r2SCAN predicts that In2Se8Zn5 (space group I-4m2) has an effective mass of electrons of 0.13 m0.

r2SCAN predicts that CoH6Rb3 (space group Fm-3m) (+2.4% biaxial strain parallel to (111), zero out-of-plane strain) has an effective mass of electrons of 0.72 m0.

PBEsol predicts that O6PdSb2Sr (space group R3) (in the unit cell of SrPdBi2O6) has an effective mass of electrons of 1.11 m0.

r2SCAN gives Ac2BrIO8Y4 (space group I4/mmm) an effective mass of electrons of 0.87 m0.